{"compound": "amorphous Ga-Zn-O with Ga:Zn = 5:1", "system": "O atom (neighbours Ga at 1.87 Å (which has 4 O), Ga at 1.90 Å (5 O), Ga at 1.92 Å (4 O); 2.57 Å from the defect) at interstitial H (charge -1; as H on metal; nearest metals Ga at 1.7 Å, Zn at 1.7 Å, Ga at 3.0 Å, Ga at 3.1 Å and Ga at 3.2 Å)", "method": "LAK ΔSCF on r2SCAN geometries", "remark": "not checked against measurements; a learned potential made the glass; usually not the lowest form at this charge; includes a lasting rearrangement of the glass; without the cell's charged background, about 0.2 eV higher per unit of positive charge", "E_B(O 1s) − ⟨E_B(O 1s, defect-free film)⟩ [eV]": -0.06}
{"compound": "a-HfO2/1L-WSe2 heterostructure", "system": "O atom (bonded to 2 Hf at 1.97 to 1.98 Å with an angle of 106°; 3.4 Å from the defect's centre; 1.9 Å into the amorphous HfO2 from the interface) at an O vacancy with added F (charge +1; 0.5 Å into the amorphous HfO2 from the interface) in a stack", "method": "PBEsol ΔSCF on HSE06+D3(BJ) geometries", "remark": "atoms' shifts narrowly missed their lab check; one small model of the interface; includes a wider rearrangement of the stack; atoms move off their sites", "O 1s core-level shift with respect to the mean binding energy in the interior of a-HfO2 without the defect [eV]": -0.79, "oxygen 1s chemical shift excluding final-state screening, referred to the average photoemission line inside the amorphous HfO2 film without the defect [eV]": -0.67, "core-hole relaxation contribution to the O 1s chemical shift vs. the defect-free a-HfO2 interior average [eV]": -0.12}
{"compound": "α-aluminum(III) oxide", "space_group": "R-3c", "system": "complex formed by a substitutional Ca impurity at the Al site and a substitutional Si impurity at the Al site, charge -2, atom: O with 1 Si at 1.67 Å, 2 Al at 1.83 to 2.02 Å and 1 Ca at 2.13 Å, 1.7 Å from the defect", "method": "HSE06 ΔSCF on r2SCAN geometries", "remark": "such values missed their lab check", "O 1s BE shift vs. pristine crystal [eV]": -0.65}
{"compound": "OH-terminated m-HfO2(001) (7.6 bridging OH nm⁻²)", "system": "O atom (bonded to C, and to Hf of the surface) of intact adsorbed acetylacetone (enol), adsorption density 0.95 nm⁻²", "method": "r2SCAN ΔSCF on r2SCAN+rVV10 geometries", "remark": "not checked against measurements; at best metastable, as a reacted form is lower", "O 1s XPS chemical shift from O bound to C in gas-phase acetylacetone (Hacac) [eV]": -0.27, "initial-state part of the O 1s shift (relative to O bonded to C in gaseous Hacac) [eV]": 1.08, "core-hole screening contribution to the O 1s shift relative to O bonded to C in gaseous pentane-2,4-dione [eV]": -1.35}
{"compound": "amorphous Al2O3 on amorphous In3GaZn2O8", "system": "O atom (bonded to 1 Al at 1.76 Å and 2 In at 2.06 to 2.09 Å; 2.9 Å from the defect's centre; 2.2 Å into the amorphous In3GaZn2O8 from the interface) at an O vacancy with added S (charge 0; 0.4 Å into the amorphous Al2O3 from the interface) in a stack", "method": "HSE06 ΔSCF", "remark": "atoms' shifts narrowly missed their lab check; one small model of the interface; includes a wider rearrangement of the stack", "O 1s core-level shift (CLS) referenced to the same atom in the defect-free cell [eV]": 0.50}
{"compound": "SiO2 on Si(001)", "system": "O atom (bonded to 2 Si at 1.61 to 1.66 Å with an angle of 135°; 3.6 Å from the defect's centre; 0.5 Å into the Si from the interface) at a Si dangling bond (backed by three Si, a model of the Pb1 centre) with Sb in place of the Si (charge 0; 0.3 Å into the Si from the interface) in a stack", "method": "r2SCAN ΔSCF on HSE06 geometries", "remark": "atoms' shifts narrowly missed their lab check; one small model of the interface", "O 1s core-level shift (CLS) referenced to the same atom in the defect-free cell [eV]": 0.05}
{"compound": "GeO2 film on the Ge(001) substrate", "system": "O atom (bonded to 1 H at 1.01 Å and 2 Ge at 1.89 to 1.98 Å; bonded to the added H; 0.6 Å into the amorphous GeO2 from the interface) at interstitial H (charge +1; 1.0 Å into the amorphous GeO2 from the interface) in a stack", "method": "r2SCAN ΔSCF on HSE06 geometries", "remark": "atoms' shifts narrowly missed their lab check; one small model of the interface", "O 1s core-level shift with respect to the mean binding energy in the interior of a-GeO2 without the defect [eV]": 1.54}
{"compound": "amorphous In2O3", "system": "O atom (neighbours In at 2.05 Å (which has 5 O), In at 2.07 Å (5 O), In at 2.09 Å (6 O)), defect-free, quenched sample 6", "method": "r2SCAN ΔSCF", "remark": "not checked against measurements; a learned potential made the glass", "E_B(O 1s) − ⟨E_B(O 1s, defect-free film)⟩ [eV]": -0.40}
{"compound": "amorphous HfO2 on monolayer MoS2", "system": "O atom (bonded to 3 Hf at 2.02 to 2.07 Å; 5.0 Å from the defect's centre; 4.8 Å into the amorphous HfO2 from the other interface) at an O vacancy (charge 0; 4.2 Å into the amorphous HfO2 from the interface) in a stack", "method": "HSE06 ΔSCF on HSE06+D3(BJ) geometries", "remark": "atoms' shifts narrowly missed their lab check; one small model of the interface", "O 1s core-level shift (CLS) referenced to the same atom in the defect-free cell [eV]": 0.02}
{"compound": "bare Cu2O(111)", "system": "O atom (bonded to C; accepting an H bond from O) of intact adsorbed hexafluoroacetylacetone (enol), coverage 0.81 per nm²", "method": "r2SCAN ΔSCF on r2SCAN+rVV10 geometries", "remark": "not checked against measurements; another termination may be more stable; the surface is metastable, as it has a lower form; includes a rearrangement of the slab; at best metastable, as a reacted form is lower; less sure, as electrons probably drifted into a level that the hole pulls down", "shift in O 1s binding energy from O bonded to C in gaseous Hhfac [eV]": -2.68, "O 1s final-state (relaxation) shift relative to O bonded to C in gas-phase hfacH [eV]": -1.91}
{"compound": "Al2O3 on In0.5Ga0.5As(001) with cation termination", "system": "O atom (bonded to 1 Si at 1.70 Å, 1 Al at 1.88 Å and 1 In at 2.36 Å; bonded to the added Si; 0.4 Å into the amorphous Al2O3 from the interface) at a Ga dangling bond (backed by two As and one O) with Si in place of the Ga (charge 0; 0.2 Å into the In0.5Ga0.5As from the interface) in a stack", "method": "HSE06 ΔSCF", "remark": "atoms' shifts narrowly missed their lab check; one small model of the interface; the alloy is an ordered stand-in", "O 1s core-level shift with respect to the mean binding energy in the interior of a-Al2O3 without the defect [eV]": -0.18}
{"compound": "amorphous In-Ga-Zn oxide (In:Ga:Zn = 2:3:1)", "system": "O atom (neighbours Ga at 1.87 Å (which has 4 O), Ga at 1.88 Å (4 O), In at 2.09 Å (4 O); 3.1 Å from the defect) at an O vacancy holding one H (charge +1; as H on metal; the missing O was bonded to 2 In and 2 Ga; nearest metals Ga at 1.9 Å, Ga at 2.4 Å, In at 2.4 Å, In at 2.8 Å and In at 3.4 Å)", "method": "HSE06 ΔSCF on r2SCAN geometries", "remark": "not checked against measurements; a learned potential made the glass; without the cell's charged background, about 0.2 eV higher per unit of positive charge", "E_B(O 1s) − ⟨E_B(O 1s, defect-free film)⟩ [eV]": 0.47}